Simulation summary

Ca$_{2}$Mg$_{2}$GeSi (P4mm), B atom occupying a Si lattice site by HSE06 → transition level above valence band (0/-1) 0.01 eV, transition level below conduction band (0/-1) 0.48 eV
Zr$_{2}$Si$_{0.5}$Rh$_{0.5}$ (I4/mcm), random mixed crystal by r2SCAN → volume 20 Å³ per atom
WZ InAs, Se atom occupying an As lattice site, defect formation energy minimized over growth conditions by r²SCAN+rVV10 with HSE06 band edges → formation energy with Fermi level in mid gap -0.19 eV
Pb2B2O5 (P1), interstitial O by r²SCAN with HSE06 band edges (remark: further charges may be stable) → transition level above valence band (0/-1) 1.83 eV, transition level below conduction band (0/-1) 1.94 eV, transition level above valence band (-1/-2) 1.85 eV, transition level below conduction band (-1/-2) 1.92 eV
HfO2, neutral O vacancy (on the site with bonds of Hf 2.03, Hf 2.14, Hf 2.14 Å), polar orthorhombic, charge 0 by HSE06 (remark: this method missed its lab check) → formation energy (against half a free O2 molecule) 6.57 eV
monoclinic ZrO$_{2}$, diffusion of interstitial Ge, neutral charge state by r2SCAN (remark: this method missed its lab check) → migration barrier (within the (1 0 0) plane) 2.63 eV
cubic Y$_{2}$O$_{3}$ (Ia$\bar{3}$), Ge atom occupying an Y lattice site complexed with an O interstitial by PBE0 (remark: Ge_Y–O_i(-1) is lower with its parts further apart) → transition level above valence band (+1/-1) 2.47 eV, transition level above valence band (-1/-3) 4.36 eV
ZnInGaO4 (R3m), Zr on Ga's site, in the growth that favours it most by r²SCAN with HSE06 band edges (remark: further charges may be stable) → formation energy with Fermi level in mid gap -0.34 eV
β-Ga$_{2}$O$_{3}$, diffusion of interstitial Ca, 2+ charge state by HSE06 → migration barrier (along [0 1 0]) 0.62 eV
LaTa$_{3}$O$_{9}$ (Pnma), Ti atom occupying a Ta lattice site, site at 0 0 0, multiplicity 4, Wyckoff letter a by r²SCAN with HSE06 band edges (remark: further charges may be stable) → transition level above valence band (-1/-2) 3.97 eV, transition level below conduction band (-1/-2) 0.33 eV
InGaN2 (Pmc21), Fe on Ga's site by r²SCAN with HSE06 band edges → transition level above valence band (+2/+1) 0.21 eV, transition level below conduction band (+2/+1) 1.37 eV, transition level above valence band (+1/0) 0.55 eV, transition level below conduction band (+1/0) 1.04 eV
(100)-oriented zeta-FeZn$_{13}$ surface, terminated by Zn over 2 Zn by r2SCAN → outer atoms move out from slab middle (Zn) -0.32 Å
ordered BaSe$_{0.8}$S$_{0.2}$ (Immm), N atom occupying a S lattice site by r²SCAN+rVV10 with HSE06 band edges → zero phonon line (hole capture at charge -1) 1.76 eV, relaxation energy (hole capture at charge -1) 0.63 eV, mean phonon energy (hole capture at charge -1) 15 meV, lower bound on the Huang Rhys factor (hole capture at charge -1) 42.0, classical barrier to nonradiative capture (hole capture at charge -1) 0.51 eV, emission peak if radiative (hole capture at charge -1) 1.14 eV
(101)-oriented Ca$_{4}$Sb$_{2}$S surface (I$\bar{4}$2d), terminated by half a plane of Sb over Ca, from the bulk band edges by r²SCAN+rVV10 → ionization potential 3.9 eV
BaY$_{2}$Te$_{4}$ (Pnma), Y-on-Ba antisite defect by HSE06 → transition level above valence band (+1/0) 1.38 eV, transition level below conduction band (+1/0) 0.03 eV
Na$_{3}$Tm$_{2}$InSe$_{6}$ (C2/m), Mg atom occupying a Tm lattice site, defect formation energy minimized over growth conditions by r²SCAN+rVV10 with HSE06 band edges (remark: further charges may be stable) → formation energy with Fermi level at valence band top (charge +1) 0.66 eV, formation energy with Fermi level at valence band top (charge 0) 0.57 eV, formation energy with Fermi level at valence band top (charge -1) 0.93 eV
C4H4O2N2 (P-1) by r²SCAN+rVV10 → nearest neighbours (H–O) 1.02 Å, nearest neighbours (H–N) 1.03 Å, nearest neighbours (C–H) 1.08 Å, nearest neighbours (C–O) 1.26 Å, nearest neighbours (C–N) 1.31 Å
CaPdP$_{2}$O$_{7}$ (Imma), Pd-on-Ca antisite defect, defect formation energy minimized over growth conditions by r²SCAN with HSE06 band edges (remark: further charges may be stable) → formation energy with Fermi level at valence band top (charge 0) 0.45 eV, formation energy with Fermi level at valence band top (charge -1) 1.91 eV
(0001)-oriented hexagonal perovskite Ba$_{5}$Nb$_{4}$O$_{15}$ surface, terminated by Ba over 3 O, from the bulk band edges by HSE06 → ionization potential 5.9 eV
(101)-oriented Ti$_{4}$Fe$_{5}$Al surface (P4/mmm), terminated by TiFe over TiFe and FeAl by r2SCAN → surface energy 3.3 J/m²
(110)-oriented Zr$_{13}$S$_{24}$ surface (P$\bar{1}$), terminated by 12 S over 12 Zr by r2SCAN → work function 5.3 eV
(100)-oriented C$_{12}$H$_{12}$BN$_{8}$Tl surface (P$\bar{1}$), terminated by Tl over H by r²SCAN+rVV10 → surface energy 0.2 J/m²
HgBeS$_{2}$ (Pna2$_{1}$), Hg vacancy defect, defect formation energy minimized over growth conditions by r²SCAN with HSE06 band edges (remark: further charges may be stable) → formation energy with Fermi level in mid gap 1.11 eV
LiNbO3-type MgTiO3 (R3c), Li on Mg's site, in the growth that favours it most by r²SCAN with HSE06 band edges → formation energy with Fermi level in mid gap 0.52 eV